rev-vdW-DF2 gives Si(CH3)2(OH)* dissociation into Si(CH3)(OH)* and CH3* on Mo(110) (remark: this method missed its lab check) an activation energy (Ea) relative to the adsorbed reactant state of 0.52 eV.
r2SCAN+rVV10//rev-vdW-DF2 gives the loss of one H atom from adsorbed BH3 to the Ru(0001) surface, leaving BH2* and H*, at a chlorine precoverage of 5.9 atoms per nm² (A = 1.02 nm²) (remark: the same calculation in rev-vdW-DF2 missed its lab check on clean surfaces' barriers) an activation energy (Ea) relative to the adsorbed reactant state of 0.23 eV, a transition-state energy relative to the separately adsorbed products of 0.56 eV and a coverage-induced shift of the transition-state energy from its clean-surface value, both relative to the gas phase of 0.89 eV.